- Rb<sub>2</sub>PdF<sub>3</sub>Cl (Amm2), (110) slab, film thickness 3.5 Å: r2SCAN meta-GGA ionization potential 5.3 eV
- Ag<sub>2</sub>HgGeSe<sub>4</sub> (I-42m), (100) slab, film thickness 8.8 Å: HISS+SOC ionization potential 6.5 eV
- BaVF6 (R-3m), (11-20) surface, 11.1 Å film: HISS ionization potential 9.5 eV
- NiMoO4 (Cmcm), (110) surface, 4.7 Å film: DFT (PBEsol) ionization potential 6.4 eV
- CdHg<sub>4</sub>Se<sub>2</sub>Te<sub>3</sub> (I-4m2), (100) slab, film thickness 4.5 Å: AM05 ionization potential 5.2 eV
- Sr2RuH6 (Fm-3m), (111) surface, 13.0 Å film: DFT-LDA ionization potential 3.3 eV
- Sn<sub>2</sub>PtSe<sub>6</sub> (C2/m), sheet, 2 ML: r2SCAN meta-GGA ionization potential 5.9 eV
- Sr<sub>2</sub>Sc<sub>2</sub>O<sub>5</sub> (C2/m), (010) slab, film thickness 8.2 Å: BLYP ionization potential 3.7 eV
- CsPdBr<sub>3</sub> (C2/m), (010) slab, film thickness 16.1 Å: mBEEF ionization potential 6.7 eV
- BaSrTe2 (P4/mmm), (110) surface, 6.8 Å film: rev-vdW-DF2 ionization potential 4.6 eV
- antifluorite Mg<sub>2</sub>Ge (Fm-3m), (110) slab, film thickness 9.0 Å: DFT (PBEsol) ionization potential 3.8 eV
- Cd3Zn2Se2Te3 (R3m), (11-20) surface, 8.7 Å film: HSE06 hybrid DFT ionization potential 5.9 eV
- Fr2Pd3Te4 (Fmmm), (110) surface, 6.0 Å film: MS0 ionization potential 3.3 eV
- HBiSe<sub>2</sub>O<sub>6</sub>, sheet: DFT (PBEsol) (remark: doubtful) ionization potential 6.2 eV
- CsLiPbSe<sub>2</sub>, (001) film, film thickness ~10 Å, plane indexed on the ordered lattice: r2SCAN meta-GGA ionization potential 3.9 eV
- Ca<sub>4</sub>GeS<sub>5</sub>, (100) film, film thickness ~9 Å, plane indexed on the ordered lattice: HSE06 hybrid DFT ionization potential 4.6 eV
- YAlCO (P6<sub>3</sub>mc), (11-20) slab, film thickness 5.1 Å: DFT (PBEsol) ionization potential 3.5 eV
- LiO2Cl, sheet: r2SCAN meta-GGA ionization potential 5.5 eV
- CsRbPdSe2 (Imm2), (010) surface, 19.0 Å film: HSE06 hybrid DFT ionization potential 4.5 eV
- Cd<sub>6</sub>SSe<sub>5</sub> (Cmmm), (010) slab, film thickness 16.8 Å: r2SCAN meta-GGA ionization potential 5.3 eV
- suredaite (PbSnS<sub>3</sub>), (010) slab, film thickness 7.8 Å: DFT-LDA ionization potential 6.2 eV
- Y<sub>2</sub>ScAlO<sub>6</sub> (P2<sub>1</sub>/c), (010) slab, film thickness 11.1 Å: HSE06 hybrid DFT ionization potential 7.0 eV
- Be<sub>2</sub>HgZnTe<sub>4</sub> (P3m1), (11-20) slab, film thickness 10.4 Å: HSE06 hybrid DFT ionization potential 5.5 eV
- MgSO<sub>4</sub> (I-4), (100) slab, film thickness 10.4 Å: r2SCAN meta-GGA ionization potential 8.6 eV